Computed values

- an O vacancy near the interface of amorphous ZrO2 on amorphous Al2O3, 5.2 Å into the amorphous Al2O3 from interface 1, at a site bonded to 3 Al: r2SCAN (remark: one site in one model; shallow levels aren't counted; a nearby site is lower; a lower state of another sort isn't counted; a lower structure may be missing) stable charge with the Fermi level at the VBM of amorphous ZrO2 2 e, stable charge with the Fermi level at the CBM of amorphous ZrO2 0.00 e